Stillinger-Weber (force field) run on Cd2ZnSeTe2 (space group P3m1), +1.5% biaxial (0001) strain at constant perpendicular cell length finished: elastic strain energy = 4.956 meV/atom, average in-plane stress (tensile positive) = 1.732 GPa
PET-OMAD-S (machine-learned potential) run on Ge2PBr, atomically thin sheet, -1.2% in-plane biaxial strain finished: elastic strain energy = 1.839 meV/atom, avg. in-plane σ2D (tension > 0) = -1.206 N/m